TmNi4Au (F-43m): theory against experiment

Lattice constant a. Calculations give 6.843 Å with DFT (PBEsol). Measurements give 6.982 Å (MgSnCu4 type, X-ray diffraction) and 6.967 Å (MgSnCu4 type, X-ray powder diffraction).